First-principles data

α-cristobalite SiO2(101) with 4.9 single silanols per nm², band of the O-H stretch of hydrogen-bonded OH bonded to Si (one mode per cell) at the reacting site after the step O-MoCl4* + H2O → O-MoCl3(OH)* + HCl (earlier: MoCl5 binds at O-H and loses Cl as HCl), 1.6 nm² cell by r²SCAN+rVV10 (remark: such values missed their lab check in r2SCAN+rVV10; the product may have lower forms) -> harmonic wavenumber 3651 cm-1, harmonic wavenumber with D in place of H 2660 cm-1
O-site vacancy in a low-density amorphous InGaZnO4 model (4.75 g/cm³), model 4 (168 atoms/cell), Fermi level at EC, reservoir ½O2 by HISS (remark: a learned potential made the glass; not checked against measurements; corrected for the glass's own relaxation) -> formation energy at the most stable site (charge 0) 2.89 eV
initially bare Mo(100), after adsorbing 10.1 Cl per nm², reaction 1/2 Cl2(g) → Cl(surface), 0.79 nm² cell by RPBE//r²SCAN+rVV10 (remark: r2SCAN+rVV10 missed its lab check; r2SCAN+rVV10's magnetism here may be an artefact) -> mean reaction energy (from zero up to this coverage) -2.28 eV, mean reaction energy (from 7.6 per nm² up to this coverage) -1.42 eV
CF3COOH on Si(100)-(2×1) bearing an OH–H pair on every dimer in the same-side (non-alternating) arrangement along the row, coverage 0.85 per nm², reacted: 1 of its O on 1 Si, 1 of its C on 1 Si, inserted into a surface bond, and in the surface 1 Si-Si bond opened by ωB97M-V//r²SCAN+rVV10 (remark: not checked against measurements; other products may be lower) -> reactive adsorption energy from the gas (negative if exothermic) -1.68 eV